Simulation summary

CuTi2Bi3 (P-4m2), neutral Bi-on-Ti antisite, 24-atom cell, from the pure elements
functional: PBEsol
defect formation energy: 1.60 eV

YUO₄ (I4₁/amd), neutral lithium interstitial, 24-atom simulation cell, with respect to the elemental phases
functional: SevenNet-0 (machine-learned potential)
defect formation energy: 0.41 eV

ordered CdS₀.₅Se₀.₅ (I4₁/amd), neutral cadmium monovacancy, 32-atom simulation cell, with respect to the elemental phases
functional: PET-OMAD-S (machine-learned potential)
defect formation energy: 2.12 eV

In₅GaP₃As₃ (Pmm2), neutral gallium interstitial, 24-atom simulation cell, with respect to the elemental phases
functional: PBEsol
remark: doubtful
defect formation energy: 2.01 eV

CrSi (P4/nmm), neutral Si vacancy, 32-atom cell, Cr-rich
functional: PBEsol
defect formation energy: 1.79 eV

BaGeP₂ (I-42d), neutral germanium monovacancy, 32-atom simulation cell, with respect to the elemental phases
functional: SOGGA
remark: doubtful: it includes the strain energy of another functional's geometry
defect formation energy: 2.70 eV

LaRh₂B₂N (I4/mmm), neutral boron antisite on the rhodium site, 30-atom simulation cell, with respect to the elemental phases
functional: PET-MAD-S 1.6 (machine-learned potential)
defect formation energy: 2.82 eV

AuCoF₆, neutral fluorine monovacancy (site 2 of 3) in a sheet, 32-atom simulation cell, with respect to the elemental phases
functional: r2SCAN
defect formation energy: 2.24 eV

Si₆CGe₅ (C222), neutral germanium interstitial, 24-atom simulation cell, with respect to the elemental phases
functional: SevenNet-0+D3(BJ) (machine-learned potential)
defect formation energy: 1.80 eV

CsSc₃Cu₂Te₆ (C2/m), neutral scandium monovacancy (7-fold site), 36-atom simulation cell, with respect to the elemental phases
functional: HSE06
remark: doubtful: it includes the strain energy of another functional's geometry
defect formation energy: 5.70 eV

BaMg₂AgGa (I4mm), neutral silver antisite on the gallium site, 25-atom simulation cell, with respect to the elemental phases
functional: WC
remark: doubtful: it includes the strain energy of another functional's geometry
defect formation energy: 0.38 eV

Ca₅Y₃S₈ (R-3m), neutral nitrogen interstitial, 32-atom simulation cell, with respect to the elemental phases
functional: PBEsol
remark: doubtful
defect formation energy: 1.10 eV

ordered In₀.₈₇₅Ga₀.₁₂₅Sb (Pmm2), neutral antimony monovacancy (site 2 of 6), 32-atom simulation cell, with respect to the elemental phases
functional: r2SCAN
remark: doubtful
defect formation energy: 2.52 eV

SrMg2N2 (P4mm), neutral Li interstitial, 30-atom cell, from the pure elements
functional: PBEsol
defect formation energy: 0.77 eV

Ti₃WMo₂B₄ (Amm2), neutral molybdenum monovacancy, 30-atom simulation cell, with respect to the elemental phases
functional: r²SCAN+SOC
remark: doubtful: it includes the strain energy of another functional's geometry
defect formation energy: 4.67 eV

Mg₄Zn₄S₇Se (Pm), neutral sulfur monovacancy (site 2 of 7), 32-atom simulation cell, with respect to the elemental phases
functional: r2SCAN
defect formation energy: 4.27 eV

PdAuBi₆ (R-3), neutral bismuth antisite on the gold site, 32-atom simulation cell, with respect to the elemental phases
functional: HSE06
remark: doubtful: it includes the strain energy of another functional's geometry
defect formation energy: 0.60 eV

ordered Ta₀.₆₂₅Nb₀.₃₇₅C (P4/mmm), neutral tantalum monovacancy (site 2 of 2), 32-atom simulation cell, with respect to the elemental phases
functional: HSE06
remark: doubtful: it includes the strain energy of another functional's geometry
defect formation energy: 4.74 eV

CdZn₇S₇Se (Pm), neutral sulfur interstitial, 32-atom simulation cell, with respect to the elemental phases
functional: r²SCAN+D3(BJ)-ATM
defect formation energy: 1.93 eV

Sc₂Ti₂BiSb (I4mm), neutral scandium antisite on the bismuth site, 30-atom simulation cell, with respect to the elemental phases
functional: r2SCAN
defect formation energy: 3.15 eV

La₃Zn₂Sn₂ (Immm), neutral lanthanum monovacancy (7-fold site), 35-atom simulation cell, with respect to the elemental phases
functional: HSE06
remark: doubtful: it includes the strain energy of another functional's geometry
defect formation energy: 3.08 eV

europium dicarbide (EuC₂) (I4/mmm), neutral oxygen interstitial, 24-atom supercell, C-rich conditions
functional: SevenNet-l3i5 (machine-learned potential)
defect formation energy: -1.86 eV

NiZnGa (P4₂/mmc), neutral nickel monovacancy, 24-atom simulation cell, with respect to the elemental phases
functional: HSE06
remark: doubtful: it includes the strain energy of another functional's geometry
defect formation energy: 1.48 eV

ScSb3Se6 (P1), neutral Se-on-Sb antisite (site 2 of 3), 30-atom cell, from the pure elements
functional: optB86b-vdW
remark: doubtful: it includes the strain energy of another functional's geometry
defect formation energy: 1.56 eV